Computed values

compound & case & theory & remark & quadrupole coupling C_Q of ⁷¹Ga [MHz] \\
\hline
amorphous In-Ga-Zn-O (In:Ga:Zn = 2:3:1) & Ga atom (bonded to 4 O; 3.02 Å from the defect) at an O vacancy (charge +2; the missing O was bonded to 1 In, 2 Ga and 1 Zn; nearest metals Ga at 1.9 Å, Ga at 2.2 Å, Zn at 2.3 Å, In at 2.7 Å and Ga at 3.0 Å) & HSE06 on r²SCAN geometries & such values missed their lab check; a learned potential made the glass; the sign means little, as η is near 1 & 15.7 \\
amorphous In-Ga-Zn oxide (In:Ga:Zn = 1:2:1) & Ga atom (bonded to 4 O at 1.83 to 1.88 Å) (the lower in coupling of 2 such), defect-free, quenched sample 2 & HSE06 on r²SCAN geometries & such values missed their lab check; a learned potential made the glass & 8.0 \\